Simulation summary

compound  system  functional  remark  equivalent sphere diameter below which it is more stable than the monoclinic (P21/c) phase (at that phase's density) [nm]
Wulff-shaped particle of cubic (Fm-3m) HfO2  bare, from bulk and surface energies alone  r²SCAN on r²SCAN+rVV10 geometries  the same calculation in r2SCAN+rVV10 missed its lab check; rests on films that keep their phase only while their symmetry is held; rough under about 2 nm  1.9
Wulff-shaped particle of tetragonal (P42/nmc) Hf0.5Zr0.5O2  bare, from bulk and surface energies alone  PBEsol on r²SCAN+rVV10 geometries  the same calculation in r2SCAN+rVV10 missed its lab check; rough under about 2 nm  0.88